DFT results

## rhombohedral bismuth scandium aluminum oxide (Bi₂ScAlO₆) [R3]
MS1 results
volume per atom: 12.6 Å3/atom

## hexagonal barium nickel copper silicide (BaNiCuSi) [P6₃mc]
DFT-PBEsol results
C33: 113.6 GPa
C44: 12.77 GPa
Poisson's ratio (Hill): 0.322
longitudinal sound speed in the polycrystalline material: 4.338 km/s
aggregate shear-wave velocity VS: 2.224 km/s
Debye temperature from elastic constants: 273.8 K

## cubic magnesium cobalt silicide (Mg₃Co₄Si₄) [I4̄3m]
DFT-PBEsol results
bulk modulus B0: 131 GPa

## rhombohedral Au₃Al intermetallic [R3̄m]
DFT (r2SCAN) results
remark: doubtful
average Fermi velocity: 7.286 10⁵ m/s

## CdLa2SiO6 [R-3]
GW (G₀W₀@PBEsol) results
calculated energy band gap: 5.60 eV

## cubic W₆IrNi intermetallic [Pm3̄], keeping the Nb₆IrNi lattice
DFT (r2SCAN) results
average nearest-neighbor distance ⟨dNN⟩: 2.629 Å
⟨d⟩ from the W site to its 14 NNs: 2.970 Å

## tetragonal beryllium cadmium oxide (BeCdO₂) [I4̄2d], at 6 GPa
G0W0+BSE results
RI at 589 nm (incl. excitons): 2.112

## AgZn2Ga [R3m], +3.38% shear strain between [1-100] and [11-20]
PET-MAD-S 1.6 (machine-learned potential) results
strain energy: 0.857 meV/atom
shearing stress: 0.502 GPa

## Nb2GaC MAX phase [P63/mmc], +1.5% biaxial strain in the (0001) plane
DFT (r2SCAN) results
a-axis length: 3.185 Å
unit-cell edge length c: 13.36 Å
mass density: 7.574 g cm⁻³
average nearest-neighbor distance ⟨dNN⟩: 2.352 Å
shortest center-to-vertex distance in the C coordination polyhedron: 2.196 Å
d_max from C to its first coordination shell: 2.196 Å
lab value: unstrained Nb2GaC (Cr2AlC type, P63/mmc): a = 3.131 Å; unstrained Nb2GaC (P63/mmc): density = 7.73 g/cm³ (theoretical density from lattice parameters)

## monoclinic V₁₀CrMo intermetallic [C2/m]
DFT (r2SCAN) results
mass density: 6.857 g cm⁻³
average nearest-neighbor distance ⟨dNN⟩: 2.553 Å
a-axis length: 8.372 Å
unit-cell parameter b: 5.958 Å
unit-cell edge length c: 6.716 Å
lattice parameter β (conventional cell): 108.2 degrees

## SrMgInAl2 [Imm2]
SevenNet-l3i5 (machine-learned potential) results
G_VRH: 16.63 GPa
VRH-averaged elastic modulus E: 44.04 GPa
Poisson's ratio (Hill): 0.324
longitudinal sound speed in the polycrystalline material: 4.144 km/s
aggregate shear-wave velocity VS: 2.115 km/s
Debye temperature from elastic constants: 241.0 K

## A15 Cr₃Si
DFT (LDA) results
electronic DOS in a window of about ±0.2 eV centered on the Fermi energy: 0.661 states/eV per atom

## B19 VPt [Pmma]
optB88-vdW results
remark: without LO-TO splitting
highest Γ-point phonon frequency: 251 1/cm

## rhombohedral Cd₅Se₃Te₂ [R3m], uniaxial strain ∥ [0001]: +1.5%
hybrid DFT (HSE06) results
a-axis length: 4.443 Å
unit-cell edge length c: 55.52 Å
mass density: 5.532 g cm⁻³
average nearest-neighbor distance ⟨dNN⟩: 2.703 Å
shortest center-to-vertex distance in the Se coordination polyhedron: 2.668 Å
d_max from Se to its first coordination shell: 2.704 Å

## Ti2TaGeSi5 [C2]
DFT (LDA) results
electronic DOS in a window of about ±0.2 eV centered on the Fermi energy: 0.298 states/eV per atom

## rhombohedral tin silicide (Sn₉Si) [R3m], +2% isotropic strain within the (0001) plane
DFT-PBEsol results
volume per atom: 34.2 Å3/atom

## monoclinic GeSn₄C [Cm]
DFT-PBEsol results
volume per atom: 25.4 Å3/atom

## orthorhombic Ta₇Mo intermetallic [Cmmm], -2.4% (010) biaxial strain, out-of-plane dimension fixed
PET-OMat-S (machine-learned potential) results
remark: without LO-TO splitting
highest Γ-point phonon frequency: 207 1/cm

## Ba2SbAsO7 [Imma]
DFT-PBEsol results
hole effective mass (harmonic mean over directions): 1.369 m_0
G_VRH: 77.39 GPa
VRH-averaged elastic modulus E: 195.2 GPa
ω_max(Γ) of the simulation cell: 729.4 1/cm
Poisson's ratio (Hill): 0.261
longitudinal sound speed in the polycrystalline material: 6.127 km/s

## orthorhombic Zn₅Se₄Te [Imm2]
DFT (r2SCAN) results
volume per atom: 23.8 Å3/atom

## CuPt-ordered Ga2AsSb [R3m]
DFT (r2SCAN) results
electronic DOS in a window of about ±0.2 eV centered on the Fermi energy: 0.014 states/eV per atom

## orthorhombic Hf₃TiIn intermetallic [Imm2]
MACE-MPA-0 (machine-learned potential) results
remark: without LO-TO splitting
highest Γ-point phonon frequency: 162 1/cm

## RbZnLuBr6 [P312]
DFT (r2SCAN) results
volume per atom: 35.8 Å3/atom

## Al2CO [I-42d], -1% uniaxial strain along [100]
DFT (r2SCAN) results
unit-cell edge length c: 9.189 Å
mass density: 3.061 g cm⁻³
average nearest-neighbor distance ⟨dNN⟩: 1.920 Å
shortest center-to-vertex distance in the Al coordination polyhedron: 1.907 Å
d_max from Al to its first coordination shell: 1.964 Å
mean transverse strain ε_trans: 0.396 %
lab value: unstrained Al2CO (wurtzite, P63mc): density = 3.09 g/cm³ (X-ray density)